[r2SCAN with HSE06 band edges] Ba2Sn3O8 (C2/m), interstitial H, in the growth that favours it most (remark: further charges may be stable): E_form at the VBM (q = +1) = -1.97 eV, E_form at the VBM (q = -1) = 5.52 eV
[HSE06] monoclinic HfO2 (P21/c), Mg on Hf's site next to interstitial Cu (remark: shallow levels aren't counted): highest stable charge state q_max = 2 e, lowest charge at which the defect is stable = -3 e